DFT results

[r²SCAN] LaZn2Sb2 (space group Cmcm): interband ε2 at 3 eV = 19, interband ε2 at 5 eV = 6.9